Q: What does r²SCAN+rVV10 give for AgHg$_{2}$AlO$_{4}$ (I$\bar{4}$2m)?
A: The V/N is 15 A^3/atom.

Task: estimate the DFT-HSE06 result for Ba2BiSbO6 (R-3) (+2% biaxial strain in the (0001) plane, other dimensions held).
Answer: computed minimum direct energy gap 3.814 eV

Task: estimate the DFT-PBEsol result for aluminum sulfide (Pbcn) (cell parameters taken from Ga$_{2}$S$_{3}$).
Answer: computed minimum direct energy gap 2.644 eV
In the lab, unstrained Al2S3 (α, P61) shows a band gap of 4.1 eV (300 K).

Task: estimate the DFT-r2SCAN result for CuAsS (P$\bar{3}$m1).
Answer: electronic DOS in a window of about ±0.2 eV centered on the Fermi energy 0.269 states/eV per atom

Task: estimate the DFT-r2SCAN result for BaCo$_{2}$C$_{2}$ (I4/mmm).
Answer: enthalpy of formation 0.0 eV/atom

Task: estimate the DFT-HSE06 result for inverse Heusler Mn$_{2}$FeGa (F$\bar{4}$3m) ((001) in-plane biaxial strain of -1%).
Answer: computed band-gap energy 0.0 eV

Q: What does PET-MAD-S 1.6 (machine-learned potential) give for BaGaAlSe$_{4}$ (P4/nbm)?
A: The enthalpy of formation is -1.4 eV/atom.

Q: What does SevenNet-l3i5 (machine-learned potential) give for Mg2HgN2 (C2/m)?
A: The enthalpy of formation is -0.2 eV/atom.

Q: What does DFT-r2SCAN give for Ti3Mn2Pd (P4/mmm) (remark: without LO-TO splitting)?
A: The highest phonon wavenumber at q = 0 (without LO–TO splitting) is 370 cm^-1.

Task: estimate the DFT-HSE06 result for Ti2NbSi2 (P4/mbm) (+3% uniaxial strain along [110]).
Answer: frequency of the lowest Γ-point optical mode (negative values denote imaginary frequencies) 125.2 cm^-1

Q: What does DFT-HSE06 give for CdZnTe$_{2}$ (P$\bar{4}$m2)?
A: The computed band-gap energy is 1.7 eV.

Q: What does DFT-HSE06 give for fergusonite LuNbO4 (C2/c) (+1% biaxial strain in the (001) plane) (remark: without LO-TO splitting)?
A: The highest phonon wavenumber at q = 0 (without LO–TO splitting) is 826 cm^-1.